Crystal & System & Functional & Remark & Isotropic ⁶⁹Ga hyperfine coupling [MHz] & Principal ⁶⁹Ga hyperfine value (smallest in size) [MHz] & Principal ⁶⁹Ga hyperfine value (middle in size) [MHz] & Principal ⁶⁹Ga hyperfine value (largest in size) [MHz] \\
\hline
amorphous-phase Ga$_2$O$_3$ & Ga atom (neighbours O at 1.82, 1.84, 1.89 and 1.91 Å; nearest metal Ga at 2.82 Å; 5.13 Å from the defect) at an O vacancy holding one H (charge 0; as H on metal; the missing O was bonded to 3 Ga; nearest metals Ga at 1.9 Å, Ga at 2.0 Å, Ga at 2.4 Å, Ga at 3.4 Å and Ga at 3.6 Å) & HSE06 on r²SCAN geometries & not checked against measurements; a learned potential made the glass; it may ionize in a larger cell; this method's Ga and In couplings were 30 to 70% too small in two measured radicals; the isotropic part lacks core polarization; this form is never the stable one in HSE06 & 114 & 112 & 113 & 116 \\